Nb2WHfO8 in Cmmm by r²SCAN -> electronic DOS in a window of about ±0.4 eV centered on the Fermi energy 0.404 states/eV per atom, isotropic shear modulus μ (Hill approximation) 103.0 GPa, Young's modulus (Voigt–Reuss–Hill average) 272.5 GPa, Poisson's ratio (Voigt–Reuss–Hill average) 0.322, aggregate compressional wave velocity VP 7.062 km/s, vt (polycrystal) 3.618 km/s
NaCu7O4 in C2/m by vdW-DF-cx -> hole eff. mass (directional harmonic avg.) 1.040 m0
CdGa4Bi4Se in R3m, P = 2 GPa by PBEsol -> V/N 30 Å³ per atom
Mg4Sn3S7 in Imm2 by r²SCAN -> V/N 21 Å³ per atom
NiAgCu5 in R3m, biaxial ε∥ = -1%, (0001) plane by r²SCAN -> calculated E_gap 0.0 eV
TlBiS2 in R3m by PET-OMat-S (machine-learned potential) -> C44 11.30 GPa, Poisson's ratio (Voigt–Reuss–Hill average) 0.312, aggregate compressional wave velocity VP 2.725 km/s, vt (polycrystal) 1.425 km/s, θD from elastic constants 156.1 K
Sr2CoGe in R3m, on the lattice of Sr2IrGe by PBEsol -> electronic DOS in a window of about ±0.2 eV centered on the Fermi energy 1.062 states/eV per atom, Poisson's ratio (Voigt–Reuss–Hill average) 0.254
Mg2CuHg3O6 in C2/m by HSE06 -> net magnetic moment μ 0.1 μ_B/atom
CsY2TlS4 in P-6m2 by PBEsol -> enthalpy of formation -1.7 eV per atom
AlB2-type YB2 in P6/mmm by HSE06 -> calculated E_gap 0.0 eV; vs lab value: band gap 0 eV (metallic, no gap)
hexagonal SrNiO3 in P63/mmc by G0W0+BSE -> median optical excitation energy 6.213 eV
ZnSiP2 in Pna2_1, +1.5% uniaxial strain parallel to [100] by HSE06 -> strong-absorption onset (α = 10 μm⁻¹) 3.426 eV, optical reflectance for 589 nm light 26.56 %, refractive index at a wavelength of 589 nm 3.127, imaginary refractive index (589 nm) 0.000, refractive index at a wavelength of 193 nm 2.244, imaginary refractive index (193 nm) 2.678; vs lab value: unstrained ZnSiP2 (I-42d): refractive index 3.06 (at 900 nm, in the basal plane, 300 K)